First-principles data

With MACE-MPA-0 (machine-learned potential), we obtain for Ni6TlAlN2 (space group P4/mmm) (+1.5% biaxial strain in the (001) plane) a volume of 12 Å³/atom.
With DFT-PBE, we obtain for TaNbC2 (space group P4/mmm) a lattice constant a of 3.168 Å, a lattice constant c of 4.481 Å, a density of 11.00 g/cm³ and a mean distance to the nearest neighbour of 2.240 Å.